DFT results

Compound  Symmetry  System  experimental value  Method  Remark  Result
Bi2NiTi4  I4/mcm, No. 140  spin polarization neglected  -  r2SCAN meta-GGA  -  cell volume per atom 19.3 Å³/atom
CrO6SbSn  P4_2nm, No. 102  -  -  r²SCAN+U  -  mass density 6.38 g/cm³; decomposition energy (negative if stable) -4 meV atom⁻¹
elpasolite Cs2NaScF6  Fm-3m  -  -  HSE06 hybrid DFT  -  calculated minimum direct band gap 9.45 eV; calculated SOC-corrected band gap 9.33 eV
GaIr2La2  Cmce, No. 64  (021) facet  -  r2SCAN meta-GGA  -  surface energy σ 0.98 J/m²
As8Pr3Th5  R-3m, No. 166  -  -  r²SCAN+rVV10  -  shear modulus 54 GPa; Young's modulus (Y) 136 GPa
HgMg3Te4  I-42m, No. 121  -  -  HSE06 hybrid DFT  -  calculated minimum direct band gap 2.28 eV; calculated SOC-corrected band gap 2.00 eV
CMg2  Fm-3m, No. 225  -  -  the study of doping limits (r²SCAN, against HSE06's band edges)  -  n-type doping limit (E_CBM − E_F) -0.05 eV; E_F − E_V at the p-type doping limit 0.19 eV
Cr3Fe3Li4O16Sb2  Cm, No. 8  -  -  r²SCAN+U  the magnetic order is undecided  net spin moment 0.29 μB per atom
C15 HfW2  Fd-3m, No. 227  (311) facet, slab: large  -  the study of adsorption in BEEF-vdW (on RPBE's structures)  -  standard deviation σ_BEEF of the binding energy of adsorbed H2O 0.17 eV; standard deviation σ_BEEF of the binding energy of adsorbed NH3 0.18 eV; spread of the binding energy difference between adsorbed H2O and NH3 across the BEEF-vdW ensemble 0.08 eV
Cu2O5Sc2  Pna2_1, No. 33  -  -  r²SCAN+U  -  calculated minimum direct band gap 2.03 eV
LiGeSbSe3  P3m1  -  -  r2SCAN meta-GGA  -  high-frequency dielectric constant ε_∞ (r2SCAN) 16.42
B1 CaTe  -  -  -  r²SCAN+rVV10  -  shear modulus 27 GPa; Young's modulus (Y) 67 GPa
MnPd8Te2  C2/m, No. 12  -  -  r2SCAN meta-GGA  -  shear modulus 31 GPa; Young's modulus (Y) 86 GPa
Ba4HfO6  R-3c, No. 167  (10-11) facet  -  r2SCAN meta-GGA  -  surface energy σ 0.84 J/m²
N3Sc2Ti2  C2/m, No. 12  -  -  r2SCAN meta-GGA  -  mass density 4.54 g/cm³; decomposition energy (negative if stable) 94 meV atom⁻¹; atomization energy per atom 6.32 eV per atom; density of states at the Fermi level 0.42 per eV per atom
La6O12Ta  R-3, No. 148  (21-31) facet  -  RPBE  -  RPBE adsorption energy of Cl -0.31 eV
CLaO  C2/m, No. 12  -  -  r2SCAN meta-GGA  -  net spin moment 0.00 μB per atom
Ag24F48Mg7V  P-1, No. 2  -  -  r2SCAN meta-GGA  -  net spin moment 0.09 μB per atom
O8Pb2Ti3  C2/m, No. 12  neutral O vacancy  -  r²SCAN+rVV10  unsure  change in total supercell magnetisation on introducing a vacancy 0.00 μ_B
wurtzite MgSe  P63mc  -  MgSe (phase not stated): density = 4.21 g/cm³, cohesive energy = 662 kJ/mol (heats of formation)  r2SCAN meta-GGA  -  mass density 3.27 g/cm³; decomposition energy (negative if stable) -730 meV atom⁻¹; atomization energy per atom 3.60 eV per atom
Al2O5Sr2  Ima2, No. 46  -  -  HSE06 hybrid DFT  -  calculated band gap 4.56 eV
Mg3RhSn  Cmcm, No. 63  (100) facet  -  r2SCAN meta-GGA  -  electron work function 4.02 eV
C12Cd11N24V  C2/m, No. 12  -  -  B3LYP  the magnetic order is undecided  net spin moment 0.06 μB per atom
Mo2Nb3Ru  P4/mmm, No. 123  (113) facet  -  r2SCAN meta-GGA  -  surface energy σ 2.98 J/m²
PSb2Se2  C2/m, No. 12  -  -  r²SCAN+D4  -  formation energy per atom -0.16 eV per atom
Co3CuDy3  Cmcm, No. 63  (011) facet  -  r2SCAN meta-GGA  -  electron work function 2.95 eV
GaN3Sr3  P6_3/m, No. 176  -  density = 4.616 g/cm³ (hexagonal, 235 K, X-ray density)  HSE06 hybrid DFT  -  calculated minimum direct band gap 1.55 eV; calculated SOC-corrected band gap 1.45 eV; mass density 4.65 g/cm³; decomposition energy (negative if stable) -21 meV atom⁻¹
PdSiTh  P6_3mc, No. 186  -  -  r2SCAN meta-GGA  -  shear modulus 49 GPa; Young's modulus (Y) 131 GPa
La3O10U2  Cm, No. 8  -  -  r²SCAN+U  -  net spin moment 0.07 μB per atom
C2F4S2  Pbca, No. 61  S-site As  -  the study of a defect (r²SCAN+rVV10, along one configuration coordinate)  relaxed again to a volume 10% smaller than its try's  full width at half maximum of the defect emission at 300 K 0.49 eV; Huang-Rhys factor of the defect 8.9
Ca4Pd3Cu  Pmm2  interstitial Si  -  r2SCAN meta-GGA  with one Pd atom pushed out of its site, with the framework broken  E_bind (single Si interstitial) 0.02 eV
Nb3Zn2N  P4132  -  -  r2SCAN meta-GGA  -  formation energy per atom -0.67 eV per atom